Calculated properties

cubic Ni2O4Ti (Fd-3m) by r2SCAN+U => total magnetic moment per atom 0.6 μB per atom
monoclinic BF2H2KO2 (C2/c) by r2SCAN+rVV10 => total magnetic moment per atom 0.0 μB per atom
orthorhombic Ba5PtTl2 (Fmmm) by r2SCAN meta-GGA => total magnetic moment per atom 0.0 μB per atom
monoclinic NaO12Sb3Sr4 (P21/c) by r2SCAN meta-GGA => total magnetic moment per atom 0.0 μB per atom
tetragonal Li2MnN2 (I-42d) by r2SCAN meta-GGA => total magnetic moment per atom 0.0 μB per atom
orthorhombic LiORb (Pnma) by HSE06 hybrid DFT => total magnetic moment per atom 0.0 μB per atom
Cs3SbO4 (I-43m) by r2SCAN meta-GGA => total magnetic moment per atom 0.0 μB per atom
tetragonal Ge2InLa2 (P4/mbm) by DFT (PBE) => total magnetic moment per atom 0.0 μB per atom
LaInGa (P63/mmc) by r2SCAN meta-GGA => total magnetic moment per atom 0.0 μB per atom
orthorhombic SiU (Pnma) by r2SCAN meta-GGA => total magnetic moment per atom 1.7 μB per atom
monoclinic Cs2O5SiTi (C2) by r2SCAN meta-GGA => total magnetic moment per atom 0.0 μB per atom
ZrB4 (P4/mbm) by r2SCAN meta-GGA => total magnetic moment per atom 0.0 μB per atom
hexagonal F6NbV (P63/mmc) by r2SCAN+U => total magnetic moment per atom 0.0 μB per atom
orthorhombic GeMnO3 (Pnma) by r2SCAN meta-GGA => total magnetic moment per atom 0.0 μB per atom
CaPdH2 (P4/mmm) by r2SCANh => total magnetic moment per atom 0.0 μB per atom
Cs2AuInF6 (Fm-3m) by r2SCAN meta-GGA => total magnetic moment per atom 0.0 μB per atom